formula & case & method & remark & result \\
\hline
Br_Se defect in a free-standing 1T-PtSe₂ monolayer & - & HSE06 & such sites, shapes and spins missed their lab check & N_↑ − N_↓ (q = +1) 0.0 μB; distance from Br to the nearest Pt atom, charge state q = +1 2.63 Å; Bader charge of the Br atom in charge state +1 -0.22 e; N_↑ − N_↓ (q = 0) 1 μB; distance from Br to the nearest Pt atom, charge state q = 0 2.58 Å; Bader charge of the Br atom in charge state 0 -0.27 e \\
defect complex of an oxygen vacancy and an added hydrogen atom near the a-Al₂O₃/a-InGaZnO₄ heterointerface & a-InGaZnO₄ side of interface 2, d = 1.6 Å & HSE06 & one site in one model; the passivant doesn't stay bonded at the defect; its depth differs with its charge & total spin magnetic moment (q = +3) 0.00 μB; length of the shortest bond formed by the H atom, with O, charge state +3 0.980 Å; intrinsic atomic orbital (IAO) partial charge of H in charge state +3 0.38 e \\
defect complex of an oxygen vacancy and an added hydrogen atom near the a-HfO₂/a-InGa₃Zn₂O₈ heterointerface & a-InGa₃Zn₂O₈ side of interface 1, d = 1.4 Å & HSE06 & one site in one model; the passivant doesn't stay bonded at the defect; its depth differs with its charge & total spin magnetic moment (q = +3) 0.00 μB; length of the shortest bond formed by the H atom, with O, charge state +3 0.987 Å; intrinsic atomic orbital (IAO) partial charge of H in charge state +3 0.36 e \\
interstitial C defect in the near-interface region of a SiO₂/4H-SiC(1-100) stack & 0.9 Å into the 4H-SiC from interface 1, bonded to 3 C at charge +2, bonded to 3 C + 1 Si at charge -4 & HSE06 & one site in one model; the defect moves or rebonds away from this site & total spin magnetic moment (q = -2) 0.00 μB; shortest bond distance from the C atom, to a neighboring C, charge state -2 1.41 Å; intrinsic atomic orbital (IAO) partial charge of C in charge state -2 0.11 e \\
V_O + 2 H near the a-Al₂O₃/a-SiO₂ interface & a-Al₂O₃ side of interface 1, d = 2.1 Å & HSE06 & one site in one model & total spin magnetic moment (q = +1) 1 μB; largest local magnetic moment by Hirshfeld analysis, on Al, charge state +1 0.31 μB \\
•Si≡Si_2O centre near the interface of Si(001)/SiO₂/Al:HfO₂ & 0.5 Å above the lower Si(001)/SiO₂ interface, in the Si, interface 4 & HSE06 & one site in one model & total spin magnetic moment (q = -1) 0.00 μB; length of the shortest bond formed by the Si atom, with O, charge state -1 1.71 Å; intrinsic atomic orbital (IAO) partial charge of Si in charge state -1 0.21 e \\
interstitial H near the interface of SiO2 on Si(111) & 0.1 Å into the amorphous SiO2 from interface 2, bonded to 2 Si at charge +1, bonded to 1 Si at charge -1 & HSE06 & one site in one model & total spin magnetic moment (q = 0) 1 μB; length of the shortest bond formed by the H atom, with Si, charge state 0 1.498 Å; intrinsic atomic orbital (IAO) partial charge of H in charge state 0 -0.12 e; largest local magnetic moment by Hirshfeld analysis, on Si, charge state 0 0.43 μB \\
nitrogen vacancy near the Al₂O₃/Al₀.₂₅Ga₀.₇₅N(0001) interface & Ga-face (0001) Al₀.₂₅Ga₀.₇₅N/Al₂O₃ interface 1, 1.5 Å on the Al₀.₂₅Ga₀.₇₅N side, bonded to 1 Al + 3 Ga & HSE06 & one site in one model & total spin magnetic moment (q = 0) 1 μB; d_min(Ga–Ga) across the vacancy, q = 0 2.81 Å; largest local magnetic moment by Hirshfeld analysis, on Ga, charge state 0 0.29 μB \\
defect complex of an oxygen vacancy and an added fluorine atom near the a-HfO₂/a-In₂O₃ heterointerface & a-In₂O₃ side of interface 1, d = 0.6 Å & HSE06 & one site in one model & total spin magnetic moment (q = +1) 0.00 μB; length of the shortest bond formed by the F atom, with In, charge state +1 2.189 Å; intrinsic atomic orbital (IAO) partial charge of F in charge state +1 -0.50 e \\
V_O near the a-HfO₂/a-In₃GaZn₂O₈ interface & mixed Ga/In/Zn coordination (1/1/1), 5.5 Å inside a-In₃GaZn₂O₈ from interface 2 & HSE06 & one site in one model & total spin magnetic moment (q = +2) 0.00 μB; smallest Ga-In spacing across the vacancy for defect charge +2 3.40 Å \\
Ni interstitial impurity inside a free-standing trigonal-prismatic (2H) MoS₂ monolayer & - & HSE06 & the same atoms are lower as another defect; such sites, shapes and spins missed their lab check & N_↑ − N_↓ (q = +1) 1 μB; distance from Ni to the nearest Mo atom, charge state q = +1 1.97 Å; Bader charge of the Ni atom in charge state +1 -0.01 e; N_↑ − N_↓ (q = 0) 0.0 μB; distance from Ni to the nearest Mo atom, charge state q = 0 1.97 Å; Bader charge of the Ni atom in charge state 0 -0.01 e \\
an O vacancy with added H near the interface of amorphous SiO2 on amorphous InGaZnO4 (model 2) & 5.7 Å into the amorphous SiO2 from interface 1 & HSE06 & one site in one model & total spin magnetic moment (q = +1) 0.00 μB; length of the shortest bond formed by the H atom, with Si, charge state +1 1.614 Å; intrinsic atomic orbital (IAO) partial charge of H in charge state +1 -0.26 e \\
C on Se's site in free-standing monolayer GeSe (puckered) & - & HSE06 & such sites, shapes and spins missed their lab check & N_↑ − N_↓ (q = 0) 0.0 μB; distance from C to the nearest Ge atom, charge state q = 0 1.80 Å; Bader charge of the C atom in charge state 0 -1.36 e; N_↑ − N_↓ (q = -1) 1 μB; distance from C to the nearest Ge atom, charge state q = -1 1.92 Å; Bader charge of the C atom in charge state -1 -1.40 e \\
H_i near the o-Hf₀.₅Zr₀.₅O₂(100)/a-SiO₂ interface & d = 1.4 Å from interface 2 into a-SiO₂, bonding: 1 O (q = +1), 1 Hf + 1 Zr (q = -1) & HSE06 & one site in one model; its depth differs with its charge & total spin magnetic moment (q = -1) 0.00 μB; length of the shortest bond formed by the H atom, with Zr, charge state -1 1.97 Å; intrinsic atomic orbital (IAO) partial charge of H in charge state -1 -0.25 e \\
vacant N site near the interface of Si₃N₄ on both polar faces of Al₀.₂₅Ga₀.₇₅N & N-face (000-1) Al₀.₂₅Ga₀.₇₅N/a-Si₃N₄ interface 2, site 1.8 Å into the Si₃N₄, bonded to 3 Si & HSE06 & one site in one model & total spin magnetic moment (q = +2) 1 μB; d_min(Si–Si) across the vacancy, q = +2 4.37 Å; largest local magnetic moment by Hirshfeld analysis, on Si, charge state +2 0.61 μB \\
an N vacancy near the interface of SiO2 on Si3N4 & 3.1 Å into the amorphous Si3N4 from interface 1, at a site bonded to 3 Si & HSE06 & one site in one model & total spin magnetic moment (q = -4) 1 μB; d_min(Si–Si) across the vacancy, q = -4 3.18 Å; largest local magnetic moment by Hirshfeld analysis, on Si, charge state -4 0.39 μB \\
H interstitial near the amorphous Al₂O₃/amorphous InGa₃Zn₂O₈ interface & d = 1.3 Å from interface 2 into a-InGa₃Zn₂O₈, bonding: 1 O (q = +1), 1 Ga + 1 In (q = -1) & HSE06 & one site in one model; its depth differs with its charge & total spin magnetic moment (q = -1) 0.00 μB; length of the shortest bond formed by the H atom, with Ga, charge state -1 1.536 Å; intrinsic atomic orbital (IAO) partial charge of H in charge state -1 -0.19 e \\
O vacancy with 2 N in place of 2 O beside it near the interface of amorphous HfO₂ on amorphous InGaZn₄O₇ & a-InGaZn₄O₇ side of interface 1, d = 0.6 Å & HSE06 & one site in one model & total spin magnetic moment (q = +3) 1 μB; largest local magnetic moment by Hirshfeld analysis, on N, charge state +3 0.62 μB \\
threefold-coordinated Si atom with one dangling bond and three C neighbours, near the interface between Al₂O₃ and 4H-SiC(0001) & 0.9 Å deep in 4H-SiC, interface 1, Si-face (0001) 4H-SiC/Al₂O₃ & HSE06 & one site in one model & total spin magnetic moment (q = -1) 0.00 μB; length of the shortest bond formed by the Si atom, with C, charge state -1 1.962 Å; intrinsic atomic orbital (IAO) partial charge of Si in charge state -1 0.40 e \\
C interstitial inside the layer of free-standing monolayer 1T-SnS₂ & - & HSE06 & the same atoms are lower as another defect; such sites, shapes and spins missed their lab check & N_↑ − N_↓ (q = -2) 0.0 μB; distance from C to the nearest S atom, charge state q = -2 1.75 Å; Bader charge of the C atom in charge state -2 -0.79 e \\
Sc adatom defect in free-standing monolayer WSe₂ (2H phase) & - & HSE06 & the same atoms are lower as another defect; such sites, shapes and spins missed their lab check & N_↑ − N_↓ (q = +2) 1 μB; distance from Sc to the nearest Se atom, charge state q = +2 2.61 Å; height of scandium above the surface atomic plane of the 2D layer (charge state +2) 1.74 Å; Bader charge of the Sc atom in charge state +2 1.47 e; N_↑ − N_↓ (q = +1) 2 μB; distance from Sc to the nearest Se atom, charge state q = +1 2.65 Å \\
vacant O site near the interface of SiO₂ on both polar faces of GaN & N-face (000-1) GaN/a-SiO₂ interface 2, site 4.1 Å into the SiO₂, bonded to 2 Si & HSE06 & one site in one model & total spin magnetic moment (q = +2) 0.00 μB; d_min(Si–Si) across the vacancy, q = +2 3.83 Å \\
V_O near the a-Al₂O₃/a-In₃GaZn₂O₈ interface & 0.4 Å from interface 1 in a-Al₂O₃, coordinated by 3 Al & HSE06 & one site in one model & total spin magnetic moment (q = +2) 0.00 μB; d_min(Al–Al) across the vacancy, q = +2 3.41 Å \\
a Si dangling bond (backed by two Si and one Ge) with N in place of the Si near the interface of HfO2/SiO2 on Si0.75Ge0.25(001) strained to Si & 0.5 Å into the Si0.75Ge0.25 from interface 1, the upper (001) face of Si0.75Ge0.25 against SiO2 & HSE06 & one site in one model & total spin magnetic moment (q = 0) 0.00 μB; length of the shortest bond formed by the N atom, with Si, charge state 0 1.808 Å; intrinsic atomic orbital (IAO) partial charge of N in charge state 0 -0.94 e \\